First-principles data

HfFe6Al6 in Immm, no. 71 by DFT-r2SCAN -> site moments (Hf) -0.18 μB
MnFe2Cl8 in C2/m, no. 12 by r²SCAN+U+rVV10 shifted to the HSE06 gap -> refractive index at 589 nm (along b) 1.86, refractive index at 589 nm (at 18° from c) 2.01, refractive index at 589 nm (at 22° from a) 2.06
Sr2CuZn7 in P-4m2, no. 115 by DFT-r2SCAN (remark: metallic, and in good metals electrons carry most of the heat) -> bulk over shear modulus 3.07, longitudinal sound speed 3.75 km/s, transverse sound speed 1.78 km/s, mean sound speed 2.01 km/s, Debye temperature 221 K, minimum lattice thermal conductivity 0.56 W/(m K)
PbCuF6 in P-1, no. 2 by DFT-r2SCAN -> magnetisation 0.11 T
CsBaFe2Br8 in P1 by r²SCAN+U+rVV10 -> electron mass (along b) 15 m_e
RbClF2 in P6_3/mmc, no. 194 by DFT-r2SCAN -> mean Bader basin volume (Rb) 27.3 Å³, mean Bader basin volume (Cl) 30.4 Å³, mean Bader basin volume (F) 15.9 Å³
Sc2Pd4GaSi in Amm2 by DFT-r2SCAN -> electrons per atom (filled shells, Sc 3d) 1.7, band centre from the Fermi level (filled shells, Sc 3d) -2.17 eV, electrons per atom (filled shells, Pd 4d) 9.2, band centre from the Fermi level (filled shells, Pd 4d) -3.57 eV, electrons per atom (filled shells, Ga 4s) 1.3, band centre from the Fermi level (filled shells, Ga 4s) -6.83 eV
LaZrCu in Cmcm, no. 63 by DFT-r2SCAN -> quadrupole coupling size (Zr) 23.2 MHz, highest NQR line (Zr) 6.37 MHz, field gradient Vzz (Cu) 0.90 ×10²¹ V/m², field gradient's asymmetry (Cu) 0.10, quadrupole coupling size (Cu) 4.80 MHz, highest NQR line (Cu) 2.41 MHz
Mg2ZnAs2 in Ibam, no. 72 by DFT-r2SCAN -> volume 19.7 Å³ per atom
Au5Zn2In in Cmmm, no. 65 by DFT-r2SCAN -> unscreened plasma energy of free electrons 6.85 eV, least unscreened plasma energy over polarisations 6.51 eV, plasmonic quality −ε1/ε2 at 633 nm 1.0, sunlight absorbed by an opaque piece 23 %, daylight through a 10 nm film 24 %, width of hyperbolic range 0.00 eV
CsTlW2O8 in P-3m1, no. 164 by DFT-r2SCAN -> nearest neighbours (W–O) 1.74 Å, nearest neighbours (Tl–O) 2.21 Å, nearest neighbours (Cs–O) 3.25 Å
Y6PtP2Se3 in C2/m, no. 12 by DFT-r2SCAN -> plasma frequency 2.61 eV, rms Fermi velocity 3.73 ×10⁵ m/s, resistivity times mean free path 29.3 ×10⁻¹⁶ Ω m², lowest plasma frequency 2.04 eV, highest plasma frequency 2.90 eV, resistivity times mean free path along best axis 25.6 ×10⁻¹⁶ Ω m²
Zr4Ti2Sn3C3 in C2/c, no. 15 by DFT-HSE06 -> computed band gap 0.00 eV
Sc2Fe3Si in P63/mmc by DFT-r2SCAN -> field gradient Vzz (Si) -2.14 ×10²¹ V/m², field gradient's asymmetry (Si) 0.00
Nb2TeSe3 in P-6m2 by r²SCAN+rVV10 -> net spin moment (with spin-orbit coupling) 1.47 μB per formula unit
C8H2Cl5N in P21/m by r²SCAN+rVV10 shifted to the HSE06 gap -> refractive index at 589 nm (along b) 1.66, refractive index at 589 nm (at 45° from a) 2.00, refractive index at 589 nm (at 37° from c) 2.08
Ca2H2(CN2) in P-3m1, no. 164 by DFT-r2SCAN -> electron density of states mass 2.4 m_e, effective density of conduction states at 300 K 9.2e+19 per cm³, distance to the next conduction band 1.53 eV, hole mass 1.5 m_e, hole density of states mass 5.2 m_e, effective density of valence states at 300 K 3e+20 per cm³
K2Pa2Se5 in Cmce, no. 64 by r²SCAN+rVV10 -> volume 27.6 Å³ per atom
KGdZnTe3 in Cmcm, no. 63 by r²SCAN+rVV10 -> computed band gap 1.74 eV
Y3Ni2PtIn3 in P-62m, no. 189 by DFT-r2SCAN -> electrons per atom (filled shells, Y 4d) 2.1, band centre from the Fermi level (filled shells, Y 4d) -2.07 eV, electrons per atom (filled shells, Ni 3d) 8.9, band centre from the Fermi level (filled shells, Ni 3d) -1.56 eV, electrons per atom (filled shells, Pt 5d) 9.0, band centre from the Fermi level (filled shells, Pt 5d) -3.40 eV
MnNi3Ga2 in P4/mmm, no. 123 by DFT-r2SCAN -> computed band gap 0.00 eV
BaBi2Se4 in Cmcm, no. 63 by r²SCAN+rVV10 -> bulk over shear modulus 2.47, longitudinal sound speed 3.43 km/s, transverse sound speed 1.76 km/s, mean sound speed 1.97 km/s, Debye temperature 188 K, minimum lattice thermal conductivity 0.40 W/(m K)
Ba3Mg2Zn4 in C2/m, no. 12 by DFT-r2SCAN -> electrons per atom (filled shells, Ba 5p) 6.0, band centre from the Fermi level (filled shells, Ba 5p) -14.31 eV, electrons per atom (filled shells, Zn 3d) 10, band centre from the Fermi level (filled shells, Zn 3d) -7.32 eV
CsAsP2O8 in P-3, no. 147 by DFT-HSE06 -> computed band gap 5.47 eV